1. orthorhombic ordered Mg0.5Zn0.5S0.5Se0.5 in Pmm2, substitutional Sb impurity at the Zn site, 1 in 8: GGA-PBE total spin magnetic moment of the cell 0.997 μB, largest local spin magnetic moment μ_spin 0.229 μB
2. monoclinic In5N2P3 in Cm, substitutional Pb impurity at the In site (site 4 of 5), 1 in 15: r²SCAN DOS near E_F (about ±0.4 eV) 0.088 states/eV per atom
3. ordered HfSe0.25S0.75Te, isolated sheet: GGA-PBEsol workfunction 4.73 eV
4. cubic Cd3Na2S4 in P-43m, neutral vacant Na site (site 2 of 2), 36-atom cell, from the pure elements: GGA-PBEsol formation energy E_f 3.60 eV